crystal & space group & theory & mean distance from the Sc site to its 6 nearest neighbours [Å] \\
\hline
Sc$_{2}$InSbTe$_{6}$ & No. 8 & r2SCAN+D3(BJ) & 2.952 \\
Cs2KSc3Te6 & C2/m & r2SCAN meta-GGA & 2.975 \\
K2GaScO4 & P2/m & HSE06 hybrid DFT & 2.126 \\
Bi2ScO4F & C2/m & r2SCAN meta-GGA & 2.161 \\
BiIn$_{2}$ScTe$_{6}$ & No. 8 & r2SCAN+D3(BJ) & 2.967 \\